Computed values

compound; system; method; remark; peak cross-section of the O K-edge absorption (1st of 3 peaks) [Mb]; peak cross-section of the O K-edge absorption (2nd of 3 peaks) [Mb]; peak cross-section of the O K-edge absorption (3rd of 3 peaks) [Mb]
amorphous InGaZnO4 (cooled at 3 K/ps); O atom (neighbours Ga at 1.83 Å (which has 4 O), Zn at 2.11 Å (5 O), In at 2.24 Å (6 O), In at 2.33 Å (6 O)), defect-free, quenched sample 6, 1 eV broadening, energy scale calibrated to ZnO's measured peak; r²SCAN with a full core hole; "not checked against measurements; a learned potential made the glass"; 1.24; 0.96; 0.31